Computed values

| Crystal | Symmetry | Functional | Remark | Result |
|---|---|---|---|---|
| orthorhombic V2MoSi | Ama2 | PET-MAD-S 1.6 (machine-learned potential) | - | VRH shear modulus G 123.2 GPa; Young's modulus (Voigt–Reuss–Hill average) 310.9 GPa; Poisson's ratio νH in the Hill approximation 0.262; longitudinal wave speed cL in a polycrystal 7.371 km/s; transverse sound velocity vt of the polycrystalline aggregate 4.189 km/s; elastic Debye temperature θD 584.4 K |
| tetragonal In3PTe2 | I4/mmm | DFT-PBEsol | without LO-TO splitting | highest Γ-point phonon frequency 280 cm^-1 |
| cubic HfNbCr4 | F-43m | DFT-PBEsol | without LO-TO splitting | highest Γ-point phonon frequency 397 cm^-1 |
| monoclinic ordered Hf0.5Zr0.5SnS4 | Cm | DFT (LDA) | doubtful: it includes the strain energy of another functional's geometry | heat of formation -1.10 eV atom⁻¹ |
| Sr4NiAu | P4/mmm | DFT-PBEsol | - | lowest zone-center optical phonon frequency (negative if imaginary) 26.86 cm^-1 |
| Co2CuAl | Fm-3m | MACE-MPA-0 (machine-learned potential) | - | bulk elastic modulus 171 GPa |
| KNaLiVS4 | I-4 | DFT-r2SCAN | - | volume per atom 24.0 Å3/atom |
| hexagonal Ba2AgAuAs2 | P-6m2 | DFT-HSE06 | - | C33 73.21 GPa; C44 27.91 GPa; Poisson's ratio νH in the Hill approximation 0.236; longitudinal wave speed cL in a polycrystal 3.630 km/s; transverse sound velocity vt of the polycrystalline aggregate 2.134 km/s; elastic Debye temperature θD 232.6 K |